{"compound": "tetragonal Hf1 Sc2 Zn5", "space_group": "I4/mmm, tetragonal", "method": "r²SCAN", "ε_2 at 0.5 eV excluding the intraband (Drude) term": 53, "ε_2 at 0.75 eV excluding the intraband (Drude) term": 50, "ε_2 at 1 eV excluding the intraband (Drude) term": 37, "ε_2 at 1.25 eV excluding the intraband (Drude) term": 27, "ε_2 at 1.5 eV excluding the intraband (Drude) term": 24, "ε_2 at 2 eV excluding the intraband (Drude) term": 23}
{"compound": "monoclinic Ga20 Pd11 U4", "space_group": "C2/m, monoclinic", "method": "r²SCAN", "atomic volume [Å3/atom]": 17}
{"compound": "monoclinic Nb1 O4 Tl1", "space_group": "P2/c, monoclinic", "method": "r²SCAN", "formation enthalpy [eV per atom]": -2.0}
{"compound": "monoclinic Mg3 Sr2 Zn2", "space_group": "C2/m, monoclinic", "method": "r²SCAN", "K_0 [GPa]": 31}
{"compound": "trigonal Au1 Pt2 Te3", "space_group": "P3̄m1, trigonal", "method": "r²SCAN", "ε_2 at 0.5 eV excluding the intraband (Drude) term": 44, "ε_2 at 0.75 eV excluding the intraband (Drude) term": 44, "ε_2 at 1 eV excluding the intraband (Drude) term": 30, "ε_2 at 1.25 eV excluding the intraband (Drude) term": 27, "ε_2 at 1.5 eV excluding the intraband (Drude) term": 33, "ε_2 at 2 eV excluding the intraband (Drude) term": 30}
{"compound": "hexagonal Ce1 Ga1 Ni1", "space_group": "P6̄2m, hexagonal", "method": "r²SCAN", "electric field gradient V_zz at Ga [×10²¹ V/m²]": -2.95, "electric field gradient asymmetry η at the gallium nucleus": 0.85, "magnitude of the Ga quadrupole coupling constant [MHz]": 12.2, "Ga NQR frequency ν_NQR (highest line) [MHz]": 6.80}
{"compound": "CuFe5(PO4)6", "space_group": "R3", "method": "r²SCAN+U", "O 2p PDOS per atom integrated over occupied states": 5.1, "occupied O 2p band centre relative to the VBM [eV]": -2.96}
{"compound": "monoclinic Cl8 Mn1 Np2", "space_group": "C2/m, monoclinic", "method": "r²SCAN+U+rVV10", "mean Bader basin volume V_Bader of Mn [Å^3]": 11.6, "mean Bader basin volume V_Bader of Np [Å^3]": 20.0, "mean Bader basin volume V_Bader of Cl [Å^3]": 28.5}
{"compound": "orthorhombic Mg5 P1 Pd6", "space_group": "Cmmm, orthorhombic", "method": "r²SCAN", "electric field gradient V_zz at P [×10²¹ V/m²]": -0.97, "electric field gradient asymmetry η at the phosphorus nucleus": 0.37}
{"compound": "monoclinic Ag4 Ga4 Mg3", "space_group": "C2/m, monoclinic", "method": "r²SCAN", "nearest-neighbour Ga–Ga distance [Å]": 2.54, "closest Ag–Ga contact distance [Å]": 2.59, "closest Mg–Ag contact distance [Å]": 2.97, "closest Mg–Ga contact distance [Å]": 3.01}
{"compound": "Pd7SnGe2", "space_group": "I4/mmm", "method": "r²SCAN", "closest Pd–Ge contact distance [Å]": 2.49, "nearest-neighbour Pd–Pd distance [Å]": 2.85, "closest Pd–Sn contact distance [Å]": 2.85}
{"compound": "orthorhombic C2 Cl2 O2", "space_group": "Pbca, orthorhombic", "method": "r²SCAN+rVV10", "electron DOS mass m_de [m_e]": 4.5, "conduction band effective density of states N_c at 300 K [cm⁻³]": 2.4e+20, "ΔE to next CB [eV]": 0.00, "valence-band hole effective mass [m_e]": 9.8, "hole DOS effective mass [m_e]": 10, "effective valence band density of states (300 K) [cm⁻³]": 8.5e+20}
{"compound": "K3V3O8", "space_group": "P-3m1", "method": "r²SCAN+U", "Bader partial charge averaged over K sites [e]": 0.86, "Bader partial charge averaged over V sites [e]": 2.18, "Bader partial charge averaged over O sites [e]": -1.14}
{"compound": "Sc3VO6", "space_group": "R-3", "method": "r²SCAN+U", "ab-plane effective electron mass [m_e]": 22, "electron mass parallel to the c-axis [m_e]": 21}
{"compound": "orthorhombic Ba3 In2 Si3", "space_group": "Cmcm, orthorhombic", "method": "r²SCAN", "mean Bader basin volume V_Bader of Ba [Å^3]": 30.0, "mean Bader basin volume V_Bader of In [Å^3]": 25.9, "mean Bader basin volume V_Bader of Si [Å^3]": 33.4}
{"compound": "hexagonal P4 Rh6 Sr1", "space_group": "P6̄m2, hexagonal", "method": "r²SCAN", "electric field gradient V_zz at Sr [×10²¹ V/m²]": -2.27, "electric field gradient asymmetry η at the strontium nucleus": 0.00, "magnitude of the Sr quadrupole coupling constant [MHz]": 16.7, "Sr NQR frequency ν_NQR (highest line) [MHz]": 2.78}
{"compound": "HfFeCoSi2", "space_group": "I-4m2", "method": "r²SCAN", "density of states at the Fermi level [per eV per atom]": 0.47}
{"compound": "orthorhombic Cu3 P1 S2 Se2", "space_group": "Pmn2₁, orthorhombic", "method": "r²SCAN", "elastic tensor component C11 [GPa]": 120, "elastic tensor component C12 [GPa]": 60.1, "elastic tensor component C13 [GPa]": 42.7, "elastic tensor component C22 [GPa]": 126, "elastic tensor component C23 [GPa]": 50.0, "elastic tensor component C33 [GPa]": 160}
{"compound": "orthorhombic Ca3 Mg1 Sn2", "space_group": "Ibam, orthorhombic", "method": "r²SCAN", "c-axis hole effective mass [m_e]": 0.53, "a-axis hole effective mass [m_e]": 0.70, "hole mass along the b-axis [m_e]": 13}
{"compound": "trigonal H6 K1 Na2 Rh1", "space_group": "P3̄m1, trigonal", "method": "r²SCAN", "magnitude of the Na quadrupole coupling constant [MHz]": 3.82, "Na NQR frequency ν_NQR (highest line) [MHz]": 1.91, "electric field gradient V_zz at Rh [×10²¹ V/m²]": 2.22, "electric field gradient asymmetry η at the rhodium nucleus": 0.00, "electric field gradient V_zz at H [×10²¹ V/m²]": 1.02, "electric field gradient asymmetry η at the hydrogen nucleus": 0.18}
{"compound": "Cs3Rb2NpO6", "space_group": "C2/m", "method": "r²SCAN", "energy above the hull (EAH) [meV per atom]": 0.0, "cohesion energy [eV per atom]": 4.24, "density [g/cc]": 5.64, "energy of formation including the spin-orbit interaction [eV per atom]": -2.197}
{"compound": "orthorhombic Au1 Cl1 K4 O1", "space_group": "Cmcm, orthorhombic", "method": "r²SCAN+rVV10", "energy above the hull (EAH) [meV per atom]": 49, "cohesion energy [eV per atom]": 2.87, "density [g/cc]": 3.24, "energy of formation including the spin-orbit interaction [eV per atom]": -1.183}
{"compound": "tetragonal Ag1 Bi1 Ca1 F6", "space_group": "P4₂nm, tetragonal", "method": "r²SCAN", "Ag 4d PDOS per atom integrated over occupied states": 10, "occupied Ag 4d band centre relative to the VBM [eV]": -0.79, "Bi 6s PDOS per atom integrated over occupied states": 1.9, "occupied Bi 6s band centre relative to the VBM [eV]": -8.31, "Bi 6p PDOS per atom integrated over occupied states": 0.9, "occupied Bi 6p band centre relative to the VBM [eV]": -5.24}
{"compound": "orthorhombic Co2 Ga1 La1 N1", "space_group": "Cmcm, orthorhombic", "method": "r²SCAN", "plasma frequency ω_p [eV]": 1.78, "rms electron group velocity at E_F [×10⁵ m/s]": 2.18, "interconnect figure of merit ρλ [×10⁻¹⁶ Ω m²]": 36.1, "lowest free-carrier plasma energy [eV]": 1.38, "maximum plasma energy ħω_p [eV]": 2.02, "ρλ along the most favorable axis [×10⁻¹⁶ Ω m²]": 27.0}
{"compound": "orthorhombic Cs1 F6 Rb2 Ru1", "space_group": "Pmmn, orthorhombic", "method": "r²SCAN", "mean Bader basin volume V_Bader of Cs [Å^3]": 35.8, "mean Bader basin volume V_Bader of Rb [Å^3]": 25.7, "mean Bader basin volume V_Bader of Ru [Å^3]": 12.0, "mean Bader basin volume V_Bader of F [Å^3]": 15.7}
{"compound": "C14H14N2O5", "space_group": "P-1", "method": "r²SCAN+rVV10", "atomic volume [Å3/atom]": 9}
{"compound": "Rb3Y3NpS8", "space_group": "R-3m", "method": "r²SCAN+rVV10", "closest Np–S contact distance [Å]": 2.71, "closest Y–S contact distance [Å]": 2.75, "closest Rb–S contact distance [Å]": 3.32}
{"compound": "monoclinic La2 Nd1 Rb3 S6", "space_group": "C2/m, monoclinic", "method": "r²SCAN+rVV10", "mean Bader basin volume V_Bader of Rb [Å^3]": 28.3, "mean Bader basin volume V_Bader of La [Å^3]": 21.5, "mean Bader basin volume V_Bader of Nd [Å^3]": 19.5, "mean Bader basin volume V_Bader of S [Å^3]": 35.3}
{"compound": "orthorhombic Ir1 Nb1 Ta14", "space_group": "Cmmm, orthorhombic", "method": "r²SCAN", "formation enthalpy [eV per atom]": -0.1}
{"compound": "hexagonal Cu1 Ho1 Pb1", "space_group": "P6₃mc, hexagonal", "method": "r²SCAN", "density of states at the Fermi level with spin-orbit coupling [per eV per atom]": 0.12}
{"compound": "triclinic O7 Ta1 Y3", "space_group": "P1̄, triclinic", "method": "r²SCAN", "elastic tensor component C11 [GPa]": 300, "elastic tensor component C12 [GPa]": 113, "elastic tensor component C13 [GPa]": 120, "elastic tensor component C22 [GPa]": 256, "elastic tensor component C23 [GPa]": 96.8, "elastic tensor component C33 [GPa]": 306}
{"compound": "monoclinic Ga1 La4 Pd1", "space_group": "C2/c, monoclinic", "method": "r²SCAN", "bandwidth of hyperbolic dispersion [eV]": 0.00, "average interband ε₂ between 800 and 2500 nm": 52}